Simulation summary

Calculations on a neutral Mg vacancy in MgPt2Ni (P4/mmm) (32-atom cell) with PBEsol+DMFT yield a max. long-lived d moment (PM state) of 0.409 Bohr magnetons and a maximum equal-time d-shell moment of 1.050 Bohr magnetons.
With PBEsol, we obtain for a HfPd₂P₂(11-20) slab (P-3m1, no. 164) (film thickness 5.8 Å) a surface formation energy of 1.37 J m⁻².
With HSE06, we obtain for IrZn₈ (I4/mmm, no. 139) (remark: doubtful: it includes the strain energy of another functional's geometry) an enthalpy of formation of -0.09 eV/atom.
Calculations on a neutral vacancy on the Pd sublattice (VPd) in LaIrPdGa₂ (P4/nmm, no. 129) (supercell size: 30 atoms, reference: pure elements) with r2SCAN yield a formation enthalpy of 1.56 eV.
Calculations on an Ir₃Ga₂Al(101) slab (P4/mmm, no. 123) (film thickness 8.6 Å) with HSE06 yield a calculated VBM–CBM gap of 0.00 eV.
With HSE06, we obtain for a Co₅Pd₃(11-20) slab (P3m1, no. 156) (film thickness 6.5 Å) (remark: doubtful: it includes the strain energy of another functional's geometry) a surface formation energy of 1.51 J m⁻².
With PBEsol, we obtain for Bi substituting for Ti (site 2 of 2) in Zr4Ti3N7 (P-1) (1 in 6) a substitution energy E_sub of 7.76 eV.
Calculations on W-site Ge (GeW) in 2H-WSe₂ (P6₃/mmc, no. 194) (site fraction 1/18) with LDA (remark: doubtful: it includes the strain energy of another functional's geometry) yield a substitution energy E_sub of 4.14 eV.
Calculations on a thin (111)-oriented layer of Ti₆In₂N (thickness ≈ 10 Å, indices referred to the ordered cell, Al substituted for the outermost In) with HSE06 yield a maximum local spin moment of 0.979 Bohr magnetons.
Calculations on Zr₃AlC (Cmcm, no. 63) with PET-OMat-S (machine-learned potential) yield a V/N of 18.1 Å³ per atom.
With HISS, we obtain for the (110) surface of TiRu5Al4 (P4/mmm) (8.5 Å film) a density of states N(E) averaged over approximately E_F ± 0.2 eV of 0.405 states/eV per atom.
Calculations on Ba₂Ti₃Se₈ (C2/m, no. 12) with r2SCAN yield an a of 15.44 Å, a b-axis length of 7.575 Å, a length of lattice vector c of 6.647 Å, a density of 4.701 g cm⁻³, an average nearest-neighbour interatomic distance of 2.636 Å and a β angle of the conventional unit cell of 107.4 degrees.
With r2SCAN, we obtain for B-site Ge (GeB) (site 1 of 2) in GaB₄P₅ (Imm2, no. 44) (site fraction 1/12) a substitution energy E_sub of 2.18 eV.
Calculations on a neutral Rh antisite on the Ti site (RhTi) in TiRhCu₂ (P4/mmm, no. 123) (supercell size: 32 atoms, reference: pure elements) with SevenNet-l3i5 (machine-learned potential) yield a formation enthalpy of 1.37 eV.
Calculations on Sr₄YSe₅ (I4/m, no. 87) with rev-vdW-DF2 yield a density of states N(E) averaged over approximately E_F ± 0.4 eV of 0.275 states/eV per atom.
Calculations on Sr₃WO₆ (R-3, no. 148) with r2SCAN yield an a of 9.851 Å and a length of lattice vector c of 11.51 Å.
Calculations on a HfZr₂TiN₄(010) slab (C2/m, no. 12) (film thickness 7.9 Å) with AM05 (remark: doubtful: it includes the strain energy of another functional's geometry) yield a surface formation energy of 3.00 J m⁻².
Calculations on a CoPd₂Ni₅(001) slab (Immm, no. 71) (film thickness 22.5 Å) with PET-OMat-S (machine-learned potential) yield a surface formation energy of 2.26 J m⁻².
Calculations on Mn₂Rh₆B (Fm-3m, no. 225) with PET-OMat-S (machine-learned potential) yield a longitudinal acoustic velocity (polycrystalline average) of 5.615 km s⁻¹, a transverse acoustic velocity v_T in polycrystalline form of 2.797 km s⁻¹ and a Θ_D (elastic) of 394.6 K.
With PBEsol, we obtain for Sn substituting for In in Hf6In2S (Fm-3m) (1 in 8) (remark: doubtful) a substitution energy E_sub of -0.14 eV.
With LDA, we obtain for a neutral Ge antisite on the I site (GeI) (site 1 of 2) in Sr₄GeTeI₂ (P2/m, no. 10) (supercell size: 32 atoms, reference: pure elements) (remark: doubtful: it includes the strain energy of another functional's geometry) a formation enthalpy of 3.95 eV.
Calculations on the (100) surface of LiCl2 (P-1) (14.0 Å film) with r2SCAN yield an IP of 7.26 eV.
With r2SCAN, we obtain for a CoPdNi(100) slab (C2/m, no. 12) (film thickness 15.9 Å) a work function φ of 4.59 eV.
With r2SCAN, we obtain for Nb-site Zr (ZrNb) (site 3 of 4) in Nb₄IrPd₃Si₄ (Pm, no. 6) (site fraction 1/8) a density of states N(E) averaged over approximately E_F ± 0.4 eV of 0.494 states/eV per atom.